Computed values

The (110) surface of CoPt3Cu2 [Pmm2] (4.3 Å film) was studied in HSE06 (remark: doubtful), where its degree of spin polarisation around E_F equals -5.75 %. Within HSE06, a 2D sheet of monoclinic Mo1 Te8 Ti2 Zr1 [P2/m] (2 ML) (remark: not the ground state; doubtful) is found to have a degree of spin polarisation around E_F of 53.08 %. The (110) face of tetragonal Fe1 Ni1 Zn2 [P4/mmm] (3.7 Å slab) was studied in PBEsol (remark: doubtful), where its degree of spin polarisation around E_F equals -26.76 %. Within r2SCAN, Mo substituting for Cr (4-fold site) in tetragonal Cr5 Mg1 Se8 [I-4m2] (1-in-10 replacement) is found to have a degree of spin polarisation around E_F of 99.96 %, a total spin magnetic moment of the cell of 32 μB and a highest spin moment of any atom of 3.862 μB. Within PBEsol, Se substituting for C in hexagonal Au1 C2 Cr4 Ga1 [P-6m2] (1-in-8 replacement) is found to have a degree of spin polarisation around E_F of 3.46 %, a total spin magnetic moment of the cell of 2.413 μB and a highest spin moment of any atom of 0.797 μB. rock-salt CoO [Fm-3m] was studied in PBEsol (remark: doubtful), where its degree of spin polarisation around E_F equals -65.58 %, its elastic stiffness coefficient c11 equals 197.7 GPa and its elastic stiffness coefficient c12 equals 142.1 GPa. Experimentally, it has a C11 of 260 GPa (298 K) and a C12 of 146.99 GPa (single crystal, 298 K). Vanadium substituting for Hf in trigonal Hf1 Se2 Sn1 Te2 [P-3m1] (1-in-4 replacement) was studied in r²SCAN+D3(BJ), where its degree of spin polarisation around E_F equals 42.05 %. The (100) face of tetragonal Ba1 Fe1 P2 Rh1 [I-4m2] (3.8 Å slab) was studied in PBEsol (remark: doubtful), where its degree of spin polarisation around E_F equals -14.61 %. Within r2SCAN, Ru2CoNi2Al5 [P4/mmm] is found to have a degree of spin polarisation around E_F of 7.76 % and a highest spin moment of any atom of 0.705 μB. Within r²SCAN+rVV10, neutral Co on the Au site in tetragonal Au1 Co1 N1 Sr2 [P4/mmm] (cell size N_atoms = 30) (remark: doubtful) is found to have a degree of spin polarisation around E_F of -29.03 %, a total spin magnetic moment of the cell of 3.466 μB and a highest spin moment of any atom of 1.949 μB. The (100) face of tetragonal Fe7 Ir1 [I4/mmm] (6.0 Å slab) was studied in HSE06 (remark: doubtful), where its degree of spin polarisation around E_F equals -54.10 %. CaIrO3 [Cmcm] was studied in PBEsol, where its degree of spin polarisation around E_F equals -5.55 %. Within mBEEF, I substituting for Te (3-fold site) in monoclinic La1 Mn1 O1 Te2 [C2/m] (1-in-12 replacement) (remark: not the ground state; doubtful: the average over energy may be far from the value at the Fermi level itself, and can even change the other way) is found to have a degree of spin polarisation around E_F of 67.43 %. Mn substituting for Cu in cubic Cu2 O1 Ti3 [P4₁32] (1-in-8 replacement) was studied in r²SCAN+rVV10, where its degree of spin polarisation around E_F equals -4.90 %, its total spin magnetic moment of the cell equals 0.115 μB and its highest spin moment of any atom equals 3.463 μB. Within r2SCAN, the (110) face of tetragonal Fe2 Ni2 Pd1 Pt1 [P4/mmm] (11.1 Å slab) (remark: doubtful) is found to have a degree of spin polarisation around E_F of -74.48 %. Within r2SCAN, SrMoF6 [I4/m] is found to have a degree of spin polarisation around E_F of 100 % and a highest spin moment of any atom of 1.741 μB.